Simulation summary

According to WC, IrCoCu₂Al₄ (Cmm2) (remark: doubtful: it includes the strain energy of another functional's geometry) has a formation energy from the elements of -0.53 eV per atom. According to DFT-LDA, CaGeTe₂ (R-3m) (at 1 GPa) has an atomic volume of 27.3 Å³ per atom. According to rVV10, NiCoS₂ (P-4m2) (remark: not the ground state) has an atomic volume of 16.6 Å³ per atom. According to mBEEF, NbAu (Cmme) has an atomic volume of 17.1 Å³ per atom. At the GGA-PBEsol level, Rb₃Ag₃Sb₂ (R-3m) shows a lowest Γ-point phonon frequency excluding acoustic modes (imaginary reported as negative) of 41.47 cm⁻¹, a mean clamped-ion dielectric constant of 8.231 and a directionally averaged long-wavelength refractive index of 2.869. According to EAM (force field), MgNi₂Cu₃ (P6/mmm) has an elastic stiffness constant C44 of 40.81 GPa, a Voigt-Reuss-Hill Poisson ratio ν_VRH of 0.346, a polycrystalline longitudinal elastic wave velocity vl of 5.550 km/s, a S-wave velocity of the polycrystalline material of 2.691 km/s and a Debye temperature derived from elastic moduli of 368.7 K. According to GW (G0W0@PBEsol), 1T-titanium ditelluride (P-3m1) (+1.5% uniaxial strain along [1-100]) has an average DOS within approximately ±0.2 eV of the Fermi level of 0.349 states/eV per atom and a ⟨vF⟩ of 3.930 10⁵ m/s. At the rev-vdW-DF2 level, InGaSSe (R3m) (-3% biaxial strain in the (0001) plane, other dimensions held) shows a strain energy Es of 16.54 meV/atom and an avg. in-plane stress (+ = tension) of -3.489 GPa. At the GGA-PBEsol level, ordered W₀.₅Mo₀.₅Co (Cmmm) shows a resistivity ρ at 300 K of 7.2 uOhm cm. At the optB88-vdW level, Zr₃TiSe₂Te₆ (P2/m) (+2% biaxial strain in the (001) plane) shows an average DOS within approximately ±0.4 eV of the Fermi level of 0.363 states/eV per atom. At the DFT-LDA level, Ba₂SrIn₂ (P-3m1) shows a theoretical E_gap of 0.00 eV. At the GGA-PBEsol level, NiIr₃Co₄ (C222) shows a lowest Γ-point phonon frequency excluding acoustic modes (imaginary reported as negative) of 98.45 cm⁻¹.